orthorhombic intermetallic Ta3VCu2 [Amm2]
functional: BEEF-vdW
formation energy: 0.10 eV atom⁻¹

triclinic zirconium selenide (Zr3Se4) [P-1]
functional: DFT (r2SCAN)
density of states N(E) averaged over approximately E_F ± 0.4 eV: 0.525 states/eV per atom

MoPd5 [P-62m]
functional: DFT (PBEsol)
remark: without LO-TO splitting
highest-frequency Γ mode without LO–TO splitting: 233 cm^-1

tetragonal intermetallic ScFe4Al8 [I4/mmm], Ni_{Fe}, substitution level 1/8
functional: DFT (PBEsol)
density of states N(E) averaged over approximately E_F ± 0.4 eV: 0.562 states/eV per atom
spin polarisation near the Fermi level: -20.59 %
net magnetic moment of the simulation cell (spin only): 8.154 μ_B
maximum local spin moment: 1.516 μ_B